First-principles data

## SbSCl (Pnma, no. 62)
r²SCAN+rVV10 results
m*_e along the lightest axis: 0.30 m_0
effective electron mass m_n* in the direction of largest mass: 1.71 m_0
electron DOS mass: 1.30 m_0
energy of the next band above the CBM at the same k-point, relative to the CBM: 0.32 eV
closest approach in energy of the next band to the lowest conduction band in the vicinity of the CBM: 0.18 eV
effective hole mass m_h* along the direction of smallest mass: 0.55 m_0

## NaSiBO4 (P63)
r²SCAN+rVV10 results
net spin moment: 0.00 μ_B/atom

## CuGaBr4 (P-42c, no. 112)
r²SCAN, of the electrons alone results
refr. index: 1.928
birefringence δ: 0.080

## Cs2CdH4 (I4/mmm)
r²SCAN+rVV10 results
atomic volume: 19.7 Å^3/atom

## CaFeO2 (P-4m2, no. 115)
r²SCAN+rVV10 results
maximum local magnetic moment: 3.23 μB
magnetic polarization J: 0.00 T
FM stabilisation energy against the most favourable competing order: -75 meV per magnetic atom

## InTeI (P21/c, no. 14)
r²SCAN with independent particles and HSE06's gap results
theoretical maximum solar cell efficiency for a film 50 nm thick: 8.9 %

## kawazulite (Bi2Te2Se)
r²SCAN+rVV10 results
D_calc: 7.49 g/cm3
decomposition energy ΔE_d (compound minus competing phases): -9 meV per atom
cohesive energy (E_coh): 2.88 eV/atom
experiment: density 7.5 g/cm³ (kawazulite)

## BaCu2SnSe4 (Ama2, no. 40), non-spin-polarized
r2SCAN meta-GGA results
D_calc: 5.44 g/cm3
cohesive energy (E_coh): 3.78 eV/atom
experiment: BaCu2SnSe4 (orthorhombic, Ama2): density 5.501 g/cm³ (calculated from X-ray cell)

## MnThSe3 (Cmcm, no. 63)
r2SCAN meta-GGA results
D_calc: 7.17 g/cm3
decomposition energy ΔE_d (compound minus competing phases): 7 meV per atom
cohesive energy (E_coh): 4.94 eV/atom

## double perovskite Ba2LuNbO6
the Bethe-Salpeter equation (on r²SCAN's bands) results
total oscillator strength of the first bright excitonic transition: 2.85 per nm³
ΔE_ST: 163.9 meV
E_b^BSE (lowest singlet exciton): 0.738 eV
energy of the first bright exciton relative to the lowest singlet exciton: 218 meV

## C15 ZrFe2
r2SCAN meta-GGA results
maximum local magnetic moment: 2.51 μB
magnetic polarization J: 0.93 T
magnitude of the spin polarisation P at the Fermi energy: 11 %
FM stabilisation energy against the most favourable competing order: 101 meV per magnetic atom
experiment: ordered moment 1.56 μB (MgCu2 type, for Fe), saturation moment per atom 1.03 μB (MgCu2 type)

## Mg2MnRh5B2 (P4/mbm, no. 127)
r2SCAN meta-GGA results
formation energy from the elements: -0.59 eV/atom

## LiCu2VS4 (P-42m, no. 111), temperature: 300
Boltzmann equation in PET-MAD, on a structure that the potential relaxed and DFT didn't results
coherence fraction κ_C/κ_L at 300 K (MLIP, BTE): 1 %
four-phonon scattering rate normalized to the total rate for heat-carrying phonons at 300 K (BTE with MLP force constants): 14 %
thermal-conductivity-weighted median phonon mean free path at 300 K from the BTE with a machine-learning interatomic potential: 91.5 nm

## Y2O2Se (P-3m1, no. 164)
HSE06 hybrid DFT results
theoretical E_g^dir: 3.42 eV

## ReO3-type ScF3
r2SCAN meta-GGA results
formation energy from the elements: -4.25 eV/atom
experiment: formation enthalpy -1629.2 kJ/mol (298 K)

## ZnC2N3 (C2/m)
r²SCAN+rVV10, from the elastic constants results
longitudinal sound velocity v_l (polycrystalline average): 4.14 km s⁻¹
transverse elastic wave velocity v_t of the polycrystalline material: 2.05 km s⁻¹
Debye temperature (T_D) derived from the elastic tensor: 223 K